Simulation summary

formula  symmetry  case  functional  remark  result  expt.
rhombohedral Bi  R-3m  -  DFT (LDA)  -  cell length a 4.491 Å; c-axis length 11.49 Å; crystal density 10.38 g/cm3; average nearest-neighbor distance ⟨d_NN⟩ 3.055 Å  a = 4.546 Å (rhombohedral), density = 9.75 g/cm³ (trigonal, 298 K)
Mn7NaO7F  P3m1  uniaxial strain ε = -0.8% along [0001]  DFT-PBE  not the ground state  cell length a 3.464 Å; c-axis length 21.67 Å; crystal density 3.972 g/cm3; average nearest-neighbor distance ⟨d_NN⟩ 2.078 Å; shortest Mn–neighbor distance in the first coordination shell 2.054 Å; longest Mn–neighbour distance in the first coordination sphere 2.133 Å  -
Lu2Ge2O5  P-3m1  -  DFT-PBE  -  cell length a 3.402 Å; c-axis length 13.66 Å; crystal density 6.977 g/cm3; average nearest-neighbor distance ⟨d_NN⟩ 2.272 Å; shortest Ge–neighbor distance in the first coordination shell 2.399 Å; longest Ge–neighbour distance in the first coordination sphere 2.425 Å  -
Pb3ZrTi2O9 (lead zirconium titanium oxide)  Pmm2  +1% biaxial strain parallel to (001)  DFT (r2SCAN)  -  cell length a 4.022 Å; b-axis lattice constant 11.96 Å; c-axis length 4.236 Å; crystal density 7.764 g/cm3; average nearest-neighbor distance ⟨d_NN⟩ 2.030 Å; shortest O–neighbor distance in the first coordination shell 1.764 Å  -
TaCu3P2Cl2  Fmm2  under an applied pressure of 3 GPa  DFT-PBE  -  cell length a 7.204 Å; b-axis lattice constant 8.347 Å; c-axis length 10.51 Å; crystal density 5.300 g/cm3; average nearest-neighbor distance ⟨d_NN⟩ 2.260 Å; average distance from the Ta site to its 2 nearest neighbors 2.312 Å  -
intermetallic RuCu2Al6  I4/mmm  +1.5% biaxial strain parallel to (001)  DFT-PBEsol  -  cell length a 4.120 Å; c-axis length 17.30 Å; crystal density 4.412 g/cm3; average nearest-neighbor distance ⟨d_NN⟩ 2.503 Å; shortest Ru–neighbor distance in the first coordination shell 2.515 Å; longest Ru–neighbour distance in the first coordination sphere 2.515 Å  -
ordered In0.25Ga0.75Se0.25S0.75  P3m1  uniaxial strain ε = -3% along [0001]  PBE+D3(BJ)  -  cell length a 3.716 Å; c-axis length 15.31 Å; crystal density 4.526 g/cm3; average nearest-neighbor distance ⟨d_NN⟩ 2.424 Å; shortest In–neighbor distance in the first coordination shell 2.495 Å; longest In–neighbour distance in the first coordination sphere 2.603 Å  -
MgLa2O4 (magnesium lanthanum oxide)  I4/mmm  -  DFT-PBEsol  -  cell length a 3.873 Å; c-axis length 12.42 Å; crystal density 6.528 g/cm3; average nearest-neighbor distance ⟨d_NN⟩ 2.118 Å; shortest La–neighbor distance in the first coordination shell 2.304 Å; longest La–neighbour distance in the first coordination sphere 2.785 Å  -